Calculated properties

formula; symmetry; theory; result
CaF₆NiSr; #163; hybrid DFT (HSE06); maximum absolute local magnetic moment on Ni (atomic-sphere integration) 1.76 μB
Cl₆IrKNa; #163; hybrid DFT (HSE06); maximum absolute local magnetic moment on Ir (atomic-sphere integration) 0.61 μB
N₂Pa₂Po; #139; hybrid DFT (HSE06); maximum absolute local magnetic moment on Pa (atomic-sphere integration) 0.69 μB
AsO₆PtRa; #149; hybrid DFT (HSE06); "maximum absolute local magnetic moment on Pt (atomic-sphere integration) 0.33 μB; maximum absolute local magnetic moment on O (atomic-sphere integration) 0.19 μB"
A-site-ordered perovskite Al₄Mn₃O₁₂Y; -; hybrid DFT (HSE06); maximum absolute local magnetic moment on Mn (atomic-sphere integration) 3.36 μB
Ba2MgReO6; Fm-3m; hybrid DFT (HSE06); maximum absolute local magnetic moment on Re (atomic-sphere integration) 0.45 μB
F₆Hg₂MoTl; #71; hybrid DFT (HSE06); maximum absolute local magnetic moment on Mo (atomic-sphere integration) 0.53 μB
CrMgO₈P₂Sr; #2; hybrid DFT (HSE06); maximum absolute local magnetic moment on Cr (atomic-sphere integration) 3.06 μB